formula, space group, functional, remark, result
(112)-oriented FeNb2 surface, I4/mmm, DFT-r2SCAN, -, surface energy 2.52 J/m²
Be9Co2Ge, P-4m2, DFT-r2SCAN, -, bulk modulus 160 GPa
ThC, P63/mmc, DFT-r2SCAN, -, magnetic moment 0.00 μB per atom
Mn2NbSi, Fm-3m, r2SCAN+rVV10, the magnetic order is undecided, magnetic moment 0.25 μB per atom
ZnFeAuSe3, P21212, r2SCAN+rVV10, -, largest atomic moment 3.30 μB; magnetisation 0.00 T; size of the spin polarisation at Fermi level 0.00 %; lead of parallel spins over the best other order -253 meV per magnetic atom
Ag3GaSiO5, P4/n, DFT-r2SCAN, -, density 6.26 g/cm³; energy above competing phases 46 meV/atom; cohesive energy 4.51 eV/atom
Fe12Co2P7, P-6, DFT-r2SCAN, -, volume 10.9 Å³ per atom
Mn3O8Si, C2/m, DFT-r2SCAN, -, volume 8.8 Å³ per atom
Cu3AgPO2, P-1, r2SCAN+rVV10, -, calculated band gap 0.00 eV
(310)-oriented cubic perovskite sodium antimonate surface, -, DFT-r2SCAN, perhaps lowered by a distortion, surface energy 1.37 J/m²
Ge2In2S3, R-3m, r2SCAN+rVV10, -, magnetic moment 0.00 μB per atom
MnBe3, Pmm2, "PBEsol+DMFT at 600 K with a fixed double counting, paramagnetic", -, "paramagnet's gap by DMFT 0.0 eV; mass enhancement by DMFT 2.37; electronic heat capacity coefficient γ by DMFT, per formula unit 10.9 mJ/(mol K²); largest instantaneous local moment along one axis by DMFT 2.31 μB; paramagnet's largest lasting local moment along one axis by DMFT 1.20 μB"